AgTeCl₃F₃ in Fmm2, no. 42
functional: r2SCAN
remark: doubtful: the cell and its end members may not have kept one structure
formation energy referenced to the Fm3̄m phases of AgTeF₆ and AgTeCl₆: -3.325 meV per atom